First-principles data

[the RPA on formation and cohesion (on r2SCAN's orbitals)] Ca2Ta5O9 in P4/mmm: atomisation energy per atom within the random phase approximation (RPA) = 6.77 eV per atom, random-phase-approximation (RPA) formation energy = -2.67 eV per atom
[the RPA on formation and cohesion (on r2SCAN's orbitals)] TiFeCoGe in F-43m: atomisation energy per atom within the random phase approximation (RPA) = 4.57 eV per atom
[the RPA on formation and cohesion (on r2SCAN's orbitals)] Sr5Si2Bi in I4/mcm: atomisation energy per atom within the random phase approximation (RPA) = 3.05 eV per atom, random-phase-approximation (RPA) formation energy = -0.66 eV per atom
[the RPA on formation and cohesion (on r2SCAN's orbitals)] Sr2Ga2O5 in Ima2: atomisation energy per atom within the random phase approximation (RPA) = 4.94 eV per atom, random-phase-approximation (RPA) formation energy = -2.63 eV per atom
[the RPA on formation and cohesion (on r2SCAN's orbitals)] Co4ZnSi3 in R3: atomisation energy per atom within the random phase approximation (RPA) = 4.23 eV per atom
[the RPA on formation and cohesion (on r2SCAN's orbitals)] Ti4H5 in P-42m: atomisation energy per atom within the random phase approximation (RPA) = 3.71 eV per atom
[the RPA on formation and cohesion (on r2SCAN's orbitals)] Nb4Mo3Ru in Pmmm: atomisation energy per atom within the random phase approximation (RPA) = 6.89 eV per atom, random-phase-approximation (RPA) formation energy = -0.21 eV per atom
[the RPA on formation and cohesion (on r2SCAN's orbitals)] AuScS2 in R-3m: atomisation energy per atom within the random phase approximation (RPA) = 4.51 eV per atom, random-phase-approximation (RPA) formation energy = -1.338 eV per atom